Calculated properties

| Compound | Case | Theory | Remark | Result |
|---|---|---|---|---|
| cyclic C(C(CH2)2)CHCHC(CH3)CHCH adsorbed on Ru(10-15) | - | r2SCAN+rVV10//rev-vdW-DF2 | the same calculation in rev-vdW-DF2 missed its lab check | formation energy (against CH4(g) and H2(g)) 7.06 eV |
| Ir(CH2CHCHCH2)/Ir(211) | - | rev-vdW-DF2 | this method missed its lab check | formation energy (against Ir(s), CH4(g) and H2(g)) 1.96 eV |
| missing O atom near the interface of amorphous Al2O3 with amorphous In3GaZn2O8 | layer: amorphous In3GaZn2O8, distance from interface 2: 1.4 Å, bonded atoms: 1 Ga + 2 In + 1 Zn, Fermi level: VBM of a-In3GaZn2O8, reference: O2 molecules | HSE06 hybrid DFT | one site in one model; not converged with the cell's size; not checked against measurements | formation energy (charge +1) 1.85 eV; formation energy (charge 0) 3.67 eV |
| chlorine interstitial (Cl_i) in amorphous In2O3 | at a site where it rests at charge -1 as a chloride ion, with Cl bonded to In at 2.67 Å, In at 2.73 Å, In at 2.75 Å, In at 2.77 Å, In at 2.90 Å, Fermi level at the conduction band minimum, against ½Cl2 | HSE06 (relaxed in HSE06) | a learned potential made the glass; not checked against measurements; one site in one model | formation energy (charge -1) -0.06 eV |